First-principles data

| Compound | System | Functional | Remark | Result |
|---|---|---|---|---|
| bare rutile TiO₂(110) | ordered monolayer of the amine C12H27N (R-NH2 → RNH2*, R = dodecyl), molecular coverage 5.23 nm⁻², 2 per periodic cell | rev-vdW-DF2 | this kind of calculation missed its lab check; sensitive to the slab's thickness; not every molecule is bonded to the surface | ML thickness (top atom of uncoated substrate to top atom of film, leaving out H) 15.4 Å |
| gaseous aluminium trifluoride (AlF3) | Al atom (bonded to 3 F), gas phase, single molecule | all-electron r²SCAN ΔSCF on r²SCAN+rVV10 geometries | its lab check passed, but lacked some of these elements | Al 2p3/2 binding energy shift relative to Al bonded to 3 Cl in gas-phase AlCl₃ 0.74 eV |
| cubic ZnSe | Li_Zn defect, charge -1, atom: Zn with 4 Se at 2.41 to 2.47 Å, 4.0 Å from the defect | r2SCAN | - | ground-state Bader charge of Zn 0.80 e; defect-induced change in the Bader charge on zinc 0.00 e |
| Ir(111) (clean surface) | ordered monolayer of the sulfonic acid C8H18O3S (R-SO3H → RSO3* + ½ H2, R = octyl), molecular coverage 5.24 nm⁻², 1 per periodic cell | rev-vdW-DF2 | this kind of calculation missed its lab check; such changes were mostly too negative | work function difference (coated minus uncoated) -3.57 eV |